When ZrTiO4 (space group Cmmm) (+2% biaxial strain in the (001) plane) is calculated with DFT-PBEsol (remark: doubtful), the effective mass of electrons is 0.88 m_0.
We ran DFT-PBEsol on Cd2ZnTe3 (space group No. 44) and found that its frequency of the lowest Γ-point optical mode (negative values denote imaginary frequencies) is 33.61 cm^-1.
When GaB3N2As2 (space group No. 8) is calculated with PBE+D3(BJ), the enthalpy of formation is -0.2 eV/atom.
When K2IrF6 (space group No. 164) is calculated with DFT-r2SCAN (remark: without LO-TO splitting), the ω_max(Γ) is 609 cm^-1.